First-principles data

solid Pt(C11H21N2)(allyl) (C11H21N2 has SMILES CC(=CC(C)=NC(C)C)[N-]C(C)C), hypothetical P21/c molecular crystal with 4 formula units in the primitive cell, packing taken from the Pd analog by rev-vdW-DF2 → ⟨Pt–N⟩ 2.086 Å, ⟨Pt–C⟩ 2.147 Å, closest approach of carbon and hydrogen atoms in different molecules 2.70 Å, closest intermolecular H···H contact 2.18 Å, closest approach of nitrogen and hydrogen atoms in different molecules 2.75 Å, closest intermolecular Pt···Pt contact 4.22 Å